Computed values

Within r²SCAN+U, CoMg14CaO16 (Pmmm, no. 47) is found to have an elastic constant (C44) of 141 GPa, an elastic constant (C55) of 137 GPa and an elastic constant (C66) of 140 GPa.